Crystal & Symmetry & Functional & Result & experimental value \\
\hline
MgInF3 & C2/m & r2SCAN+rVV10 & in-plane conduction-band effective mass 0.52 m0; conduction-band density-of-states effective mass 1.8 m0; 300 K effective density of conduction-band states N_C 6.3e+19 per cm³; energy separation to the next conduction band 0.50 eV; hole effective mass m_h* 1.5 m0; effective hole mass in the layer plane 1.1 m0 & - \\
Rb3Y3PuO8 & R-3m & r2SCAN+U & shortest Pu–O bond length 2.25 Å; shortest Y–O bond length 2.31 Å; shortest Rb–O bond length 2.95 Å & - \\
Hf4ZrIn & C2/m & r²SCAN & V_zz at the Zr nucleus -8.19 ×10²¹ V/m²; η of the EFG at Zr 0.11; Zr NQCC (absolute value) 34.8 MHz; highest nuclear quadrupole resonance frequency of zirconium 10.4 MHz; V_zz at the In nucleus 1.18 ×10²¹ V/m²; η of the EFG at In 0.57 & - \\
CdSnAs2 & P-4m2 & r2SCAN+rVV10 & shear elastic modulus 25.0 GPa; elastic modulus 65.5 GPa; ν 0.31; density 5.66 g/cm3; modulus of hydrostatic compression 57.9 GPa; A_U 0.73 & CdSnAs2 (I-42d): Young's modulus = 75.3 GPa; CdSnAs2 (chalcopyrite, I-42d): density = 5.72 g/cm³ \\
Tl4PbSe3 & I4/mcm & r2SCAN+rVV10 & shortest Tl–Se bond length 2.99 Å; shortest Pb–Se bond length 3.15 Å & - \\
SrEuI4 & P2/m & r2SCAN+rVV10 & theoretical direct gap E_g^dir 1.17 eV; theoretical E_g (with SOC) 0.88 eV & - \\
Ti4Co4Ge7 & I4/mmm & r²SCAN & Re(ε) at 633 nm 4.2; ε_2 at 633 nm 16 & - \\
Mg6Rh5Ga & Immm & r²SCAN & imaginary part of the dielectric constant due to interband transitions at 0.5 eV 69; imaginary part of the dielectric constant due to interband transitions at 0.75 eV 42; imaginary part of the dielectric constant due to interband transitions at 1 eV 36; imaginary part of the dielectric constant due to interband transitions at 1.25 eV 39; imaginary part of the dielectric constant due to interband transitions at 1.5 eV 30; imaginary part of the dielectric constant due to interband transitions at 2 eV 18 & - \\
Ce3Cr2N6 & I4/mmm & r²SCAN & N 2p electron count per atom (filled states) 3.9; centre of gravity of the occupied N 2p states with respect to the Fermi energy -3.64 eV & - \\
SmNi2As2 & P4/nmm & r²SCAN & bulk modulus B 132 GPa & - \\
Tl2CdMnF6 & Fm-3m & HSE & theoretical direct gap E_g^dir 3.49 eV; theoretical E_g (with SOC) 3.25 eV & - \\
Bi2FeF8 & C2/m & r2SCAN+U+rVV10 & c-axis hole mass m_h,c 18 m0; m_h* (∥ b) 24 m0 & - \\
K3Sr2RuO6 & C2/m & r²SCAN & conduction-band density-of-states effective mass 13 m0; 300 K effective density of conduction-band states N_C 1.2e+21 per cm³; spacing of the two lowest conduction bands in the spin channel of the CBM 0.00 eV; hole effective mass m_h* 8.7 m0; m*_DOS,h 15 m0; effective density of states at the valence band edge at 300 K 1.5e+21 per cm³ & - \\
Ba21Al40 & P31m & r²SCAN & average QTAIM atomic volume of Ba 28.8 Å^3; average QTAIM atomic volume of Al 27.0 Å^3 & - \\
La3Ag4Ga4 & Immm & r²SCAN & V/N 22.9 Å³ per atom & - \\
C16H12N4O4Zn & C2/c & r2SCAN+rVV10 & stiffness matrix element C11 80.2 GPa; stiffness matrix element C12 27.8 GPa; stiffness matrix element C13 30.8 GPa; stiffness matrix element C22 38.6 GPa; stiffness matrix element C23 20.9 GPa; stiffness matrix element C33 24.2 GPa & - \\
AgGa2Al & P3m1 & r²SCAN & lightness (L*) 94; color coordinate a* 1; CIELAB yellow-blue coordinate b* 2; C* (CIELAB color) 2 & - \\
ZrPtAl2 & Cmcm & r²SCAN & unscreened plasma frequency 4.04 eV; rms Fermi velocity ⟨v_F²⟩^(1/2) 5.65 ×10⁵ m/s; electrical resistivity times electron MFP 18.4 ×10⁻¹⁶ Ω m²; smallest principal plasma frequency 3.79 eV; ω_p,max 4.31 eV; ρ × λ (best axis) 16.3 ×10⁻¹⁶ Ω m² & - \\
Hf2Rh3Zn & P-3m1 & r²SCAN & theoretical energy band gap 0.00 eV & - \\
FeOSe & P21/c & r²SCAN & bandgap pressure coefficient α_P -17.5 meV/GPa; theoretical volumetric deformation potential of the energy gap 1.56 eV; log-log slope of magnetic moment versus volume 0.25; modulus of hydrostatic compression 89.0 GPa & - \\
Mn3SnBr8 & R-3m & r2SCAN+U+rVV10 & energy above the hull (EAH) 33 meV/atom; density 4.43 g/cm3; energy of formation including the spin-orbit interaction -1.113 eV atom⁻¹ & - \\
VW5Ir6 & Immm & r²SCAN & 3d-projected local density of states at the Fermi level per eV per vanadium atom 0.96; 5d-projected local density of states at the Fermi level per eV per tungsten atom 0.54; 5d-projected local density of states at the Fermi level per eV per iridium atom 0.31 & - \\
Sr2CuAuAs2 & P-6m2 & r²SCAN & shear elastic modulus 38.7 GPa; elastic modulus 96.5 GPa; ν 0.25; density 6.84 g/cm3; modulus of hydrostatic compression 59.9 GPa; A_U 0.31 & - \\
Tm2Ru3Ge5 & Ibam & r²SCAN & reflectance at a wavelength of 450 nm 45 %; reflectance at a wavelength of 550 nm 45 %; reflectance at a wavelength of 633 nm 43 %; reflectance at a wavelength of 650 nm 43 % & - \\